{"compound": "an isolated pair of neutral Te and Bi atoms", "system": "lowest electronic state found, relative to the separate atoms", "method": "scalar-relativistic CCSD(T)", "remark": "not checked against measurements; lacks spin-orbit coupling, which matters here", "potential energy of interaction with the atoms 1.2 Å apart [eV]": 162.4, "potential energy of interaction with the atoms 1.3 Å apart [eV]": 107.5, "potential energy of interaction with the atoms 1.4 Å apart [eV]": 71.95, "potential energy of interaction with the atoms 1.5 Å apart [eV]": 48.31, "potential energy of interaction with the atoms 1.6 Å apart [eV]": 32.24, "potential energy of interaction with the atoms 1.8 Å apart [eV]": 13.38}
{"compound": "an isolated pair of neutral Ba and Bi atoms", "system": "lowest electronic state found, relative to the separate atoms", "method": "scalar-relativistic CCSD(T)", "remark": "not checked against measurements; lacks spin-orbit coupling, which matters here", "potential energy of interaction with the atoms 1.2 Å apart [eV]": 183.3, "potential energy of interaction with the atoms 1.3 Å apart [eV]": 127.2, "potential energy of interaction with the atoms 1.4 Å apart [eV]": 89.40, "potential energy of interaction with the atoms 1.5 Å apart [eV]": 63.23, "potential energy of interaction with the atoms 1.6 Å apart [eV]": 44.75, "potential energy of interaction with the atoms 1.8 Å apart [eV]": 22.26}
{"compound": "an isolated pair of neutral Mg and V atoms", "system": "lowest electronic state found, relative to the separate atoms", "method": "scalar-relativistic CCSD(T)", "remark": "not checked against measurements", "potential energy of interaction with the atoms 1.1 Å apart [eV]": 42.45, "potential energy of interaction with the atoms 1.2 Å apart [eV]": 28.07, "potential energy of interaction with the atoms 1.5 Å apart [eV]": 9.524, "potential energy of interaction with the atoms 1.6 Å apart [eV]": 6.884, "potential energy of interaction with the atoms 1.8 Å apart [eV]": 3.743, "potential energy of interaction with the atoms 2 Å apart [eV]": 1.770}
{"compound": "neutral B atom interacting with a neutral Cs atom in vacuum", "system": "lowest electronic state found, relative to the separate atoms", "method": "scalar-relativistic r2SCAN", "remark": "not checked against measurements", "potential energy of interaction with the atoms 0.6 Å apart [eV]": 363.3, "potential energy of interaction with the atoms 0.7 Å apart [eV]": 224.1, "potential energy of interaction with the atoms 0.8 Å apart [eV]": 146.2, "potential energy of interaction with the atoms 0.9 Å apart [eV]": 98.75, "potential energy of interaction with the atoms 1 Å apart [eV]": 67.28, "potential energy of interaction with the atoms 1.1 Å apart [eV]": 45.25}
{"compound": "neutral N atom interacting with a neutral Hf atom in vacuum", "system": "lowest electronic state found, relative to the separate atoms", "method": "scalar-relativistic Hartree-Fock", "remark": "not checked against measurements", "potential energy of interaction with the atoms 0.5 Å apart [eV]": 753.5, "potential energy of interaction with the atoms 0.6 Å apart [eV]": 416.7, "potential energy of interaction with the atoms 0.7 Å apart [eV]": 235.6}
{"compound": "neutral Ru atom interacting with a neutral Cd atom in vacuum", "system": "lowest electronic state found, relative to the separate atoms", "method": "scalar-relativistic ωB97M-V", "remark": "not checked against measurements", "potential energy of interaction with the atoms 1.4 Å apart [eV]": 41.72, "potential energy of interaction with the atoms 1.5 Å apart [eV]": 27.70, "potential energy of interaction with the atoms 1.6 Å apart [eV]": 18.51, "potential energy of interaction with the atoms 1.8 Å apart [eV]": 7.640, "potential energy of interaction with the atoms 2 Å apart [eV]": 2.708, "potential energy of interaction with the atoms 2.2 Å apart [eV]": 0.652}
{"compound": "neutral K atom interacting with a neutral Ga atom in vacuum", "system": "lowest electronic state found, relative to the separate atoms", "method": "scalar-relativistic PBE0", "remark": "not checked against measurements", "potential energy of interaction with the atoms 1.1 Å apart [eV]": 64.66, "potential energy of interaction with the atoms 1.2 Å apart [eV]": 43.80, "potential energy of interaction with the atoms 1.3 Å apart [eV]": 29.90, "potential energy of interaction with the atoms 1.4 Å apart [eV]": 20.66, "potential energy of interaction with the atoms 1.5 Å apart [eV]": 14.47, "potential energy of interaction with the atoms 1.6 Å apart [eV]": 10.27}
{"compound": "neutral La atom interacting with a neutral Au atom in vacuum", "system": "lowest electronic state found, relative to the separate atoms", "method": "scalar-relativistic PBE0", "remark": "not checked against measurements", "potential energy of interaction with the atoms 0.9 Å apart [eV]": 553.3, "potential energy of interaction with the atoms 1 Å apart [eV]": 342.6, "potential energy of interaction with the atoms 1.1 Å apart [eV]": 213.4, "potential energy of interaction with the atoms 1.2 Å apart [eV]": 134.3, "potential energy of interaction with the atoms 1.3 Å apart [eV]": 85.16, "potential energy of interaction with the atoms 1.4 Å apart [eV]": 54.16}
{"compound": "neutral Ge atom interacting with a neutral Ta atom in vacuum", "system": "lowest electronic state found, relative to the separate atoms", "method": "scalar-relativistic PBE0", "remark": "not checked against measurements; lacks spin-orbit coupling, which matters here", "potential energy of interaction with the atoms 1.6 Å apart [eV]": 10.44, "potential energy of interaction with the atoms 1.8 Å apart [eV]": 2.283, "potential energy of interaction with the atoms 2 Å apart [eV]": -1.238, "potential energy of interaction with the atoms 2.2 Å apart [eV]": -2.395}
{"compound": "neutral Be atom interacting with a neutral Y atom in vacuum", "system": "lowest electronic state found, relative to the separate atoms", "method": "scalar-relativistic ωB97M-V", "remark": "not checked against measurements", "potential energy of interaction with the atoms 0.35 Å apart [eV]": 980.0, "potential energy of interaction with the atoms 0.4 Å apart [eV]": 701.4, "potential energy of interaction with the atoms 0.45 Å apart [eV]": 511.2, "potential energy of interaction with the atoms 0.5 Å apart [eV]": 380.6, "potential energy of interaction with the atoms 0.6 Å apart [eV]": 224.8, "potential energy of interaction with the atoms 0.7 Å apart [eV]": 142.0}
{"compound": "neutral He atom interacting with a neutral N atom in vacuum", "system": "lowest electronic state found, relative to the separate atoms", "method": "scalar-relativistic MP2", "remark": "not checked against measurements", "potential energy of interaction with the atoms 0.6 Å apart [eV]": 21.76, "potential energy of interaction with the atoms 0.7 Å apart [eV]": 12.40, "potential energy of interaction with the atoms 0.8 Å apart [eV]": 7.956, "potential energy of interaction with the atoms 0.9 Å apart [eV]": 5.848, "potential energy of interaction with the atoms 1 Å apart [eV]": 4.825, "potential energy of interaction with the atoms 1.1 Å apart [eV]": 4.289}
{"compound": "isolated neutral Ba–Ba atom pair", "system": "lowest electronic state found, relative to the separate atoms", "method": "scalar-relativistic MP2", "remark": "not checked against measurements", "potential energy of interaction with the atoms 1.6 Å apart [eV]": 51.52, "potential energy of interaction with the atoms 1.8 Å apart [eV]": 27.35, "potential energy of interaction with the atoms 2 Å apart [eV]": 14.43, "potential energy of interaction with the atoms 2.2 Å apart [eV]": 7.654, "potential energy of interaction with the atoms 2.4 Å apart [eV]": 4.185, "potential energy of interaction with the atoms 2.6 Å apart [eV]": 2.488}